Within PET-MAD-S 1.6 (machine-learned potential), CdBaF$_{4}$ (space group Cmc2$_{1}$) is found to have a K$_{0}$ of 41 GPa.

Within PET-OMAD-S (machine-learned potential), SiTeS (space group I2$_{1}$2$_{1}$2$_{1}$) is found to have a K$_{0}$ of 21 GPa.

Within SOGGA, ScLaO$_{3}$ (space group P-6m2) is found to have a K$_{0}$ of 117 GPa.

Within MACE-MPA-0 (machine-learned potential), SnCaO$_{2}$S (space group P4mm) is found to have a K$_{0}$ of 77 GPa.

MgBa$_{2}$P$_{2}$ (space group Cmc2$_{1}$) was studied in PET-MAD-S 1.6+D3(BJ) (machine-learned potential), where its K$_{0}$ equals 41 GPa.

Within PET-OMat-S+D3(BJ) (machine-learned potential), In$_{2}$Zn$_{3}$Se$_{6}$ (space group R3) is found to have a K$_{0}$ of 42 GPa.

SnCd$_{2}$Se$_{3}$S (space group Cm) was studied in GGA-PBEsol, where its K$_{0}$ equals 26 GPa.

CuNi$_{3}$Fe$_{2}$ (space group P4/mmm) was studied in EAM (force field), where its K$_{0}$ equals 139 GPa.

Within GGA-PBEsol, Cu$_{3}$TlS$_{2}$ (space group P-3m1) is found to have a K$_{0}$ of 23 GPa.

Within GGA-PBEsol, Zr3CuZn2 (space group P4mm) is found to have a K$_{0}$ of 94 GPa.

Within PET-OMat-S (machine-learned potential), Lu$_{2}$MgN (space group P6$_{3}$/mmc) is found to have a K$_{0}$ of 62 GPa.

MoTaHf$_{2}$C$_{4}$ (space group I4/mmm) was studied in GGA-PBEsol, where its K$_{0}$ equals 296 GPa.

Within GGA-PBEsol, MgPb2SnTe4 (space group C2/m) is found to have a K$_{0}$ of 46 GPa.

VRu3O8 (space group Immm) was studied in PET-OMat-S (machine-learned potential), where its K$_{0}$ equals 232 GPa.

Within SevenNet-0 (machine-learned potential), SrScPt2Zn (space group I-4m2) is found to have a K$_{0}$ of 82 GPa.

SP2O6F2 (space group P-3) was studied in rVV10, where its K$_{0}$ equals 32 GPa.

AgY$_{2}$P$_{2}$O (space group C2/m) was studied in MACE-MPA-0 (machine-learned potential), where its K$_{0}$ equals 85 GPa.

Within PET-OMat-S (machine-learned potential), MnZrCa$_{2}$O$_{6}$ (space group Fm-3m) (remark: not the ground state) is found to have a K$_{0}$ of 164 GPa.

Within vdW-DF2, LiBS$_{2}$ (space group I-42d) is found to have a K$_{0}$ of 68 GPa.

CdMgGe$_{2}$As$_{4}$ (space group I-4) was studied in GGA-PBEsol, where its K$_{0}$ equals 59 GPa.

Within LDA, La2Ni2GeSi (space group P-6m2) is found to have a K$_{0}$ of 104 GPa.

Within rVV10, Al2Ga2TeSSe4 (space group Pm, monoclinic) is found to have a K$_{0}$ of 38 GPa.

Within PET-OMat-S (machine-learned potential), AlZn$_{2}$Sc (space group P4/mmm) is found to have a K$_{0}$ of 79 GPa.

Within rVV10, TiHf$_{2}$Se$_{6}$ (space group R-3) is found to have a K$_{0}$ of 36 GPa.

NbTa$_{2}$HfC$_{4}$ (space group Pmmm) was studied in PET-OMAD-S (machine-learned potential), where its K$_{0}$ equals 280 GPa.

Within PET-OMAD-S (machine-learned potential), VY$_{2}$SbO$_{8}$ (space group I-4m2) is found to have a K$_{0}$ of 130 GPa.

Within GGA-PBEsol, TiLa$_{2}$BaO$_{6}$ (space group R3) is found to have a K$_{0}$ of 97 GPa.

Ag$_{2}$SrSe$_{2}$ (space group I4/mmm) was studied in N12, where its K$_{0}$ equals 55 GPa.

Fe$_{4}$ZrMg (space group F-43m) was studied in EAM (force field), where its K$_{0}$ equals 186 GPa.

Within PET-OMAD-S (machine-learned potential), In$_{2}$Mg$_{3}$Ca$_{3}$ (space group P-62m) is found to have a K$_{0}$ of 30 GPa.

Within GGA-PBEsol, Sn$_{4}$AgPd (space group P4/mmm) is found to have a K$_{0}$ of 78 GPa.

Within GGA-PBEsol, AgScSrSe$_{3}$ (space group Cmcm) is found to have a K$_{0}$ of 54 GPa.